r²SCAN molecular dynamics gives the Si knock-on in Si₂N₂O (sinoite structure, c < b < a, PKA with 3 N and 1 O nearest neighbours, 200 atoms at 0 K, launch direction [-0.25 0.69 1] lying 46° from the nearest bond, closest pass 0.5 Å to the O atom 3.3 Å ahead, a single trajectory at a recoil energy of 46.9 eV) a distance of the struck atom from its site (at 3.77 fs) of 0.66 Å, a distance of the struck atom from its site (at 5.06 fs) of 0.87 Å, a distance of the struck atom from its site (at 7.79 fs) of 1.28 Å, a distance of the struck atom from its site (at 10.75 fs) of 1.69 Å, a distance of the struck atom from its site (at 16.8 fs) of 2.26 Å and a distance of the struck atom from its site (at 25.04 fs) of 2.48 Å. r²SCAN molecular dynamics predicts that the Al knock-on in AlF₃ (α-AlF₃, CN = 6 (F), 176 atoms, 0 K, knock-on ~3° from [112̄0], 38° from the closest bond, miss distance 0.2 Å to the Al atom 4.8 Å in front, one MD run with 61.6 eV PKA energy) has a distance of the struck atom from its site (at 36.44 fs) of 3.13 Å, a distance of the struck atom from its site (at 53.77 fs) of 3.02 Å, a distance of the struck atom from its site (at 81.64 fs) of 2.81 Å, a distance of the struck atom from its site (at 121.73 fs) of 2.76 Å, a distance of the struck atom from its site (at 180.29 fs) of 2.58 Å and a distance of the struck atom from its site (at 272.61 fs) of 2.85 Å. r²SCAN molecular dynamics predicts that the As knock-on in AlAs [F4̄3m, no. 216] (primary knock-on atom with 4 bonds to Al, given 17.2 eV of kinetic energy along [0.17 -1 0.01], 48° from head-on with a bonded neighbor, aimed 1.6 Å wide of the Al atom 4.4 Å ahead, one 144-atom simulation at 0 K) has a distance of the struck atom from its site (at 6.41 fs) of 0.42 Å, a distance of the struck atom from its site (at 8.15 fs) of 0.53 Å, a distance of the struck atom from its site (at 11.72 fs) of 0.76 Å, a distance of the struck atom from its site (at 19.39 fs) of 1.20 Å, a distance of the struck atom from its site (at 27.86 fs) of 1.64 Å and a distance of the struck atom from its site (at 39.62 fs) of 2.20 Å. r²SCAN molecular dynamics gives the Sb knock-on in GaSb [F4̄3m, no. 216] (17.2 eV transferred to an atom coordinated to 4 Ga, single event, 144 atoms per cell, 0 K, initial momentum along [-0.08 -1 -0.75], 33° off the direction to a bonded atom, Sb lying 4.3 Å downrange at a lateral offset of 0.7 Å) a distance of the struck atom from its site (at 7.33 fs) of 0.38 Å, a distance of the struck atom from its site (at 11.77 fs) of 0.60 Å, a distance of the struck atom from its site (at 16.41 fs) of 0.82 Å, a distance of the struck atom from its site (at 24.06 fs) of 1.15 Å, a distance of the struck atom from its site (at 35.81 fs) of 1.58 Å and a distance of the struck atom from its site (at 51.71 fs) of 2.08 Å.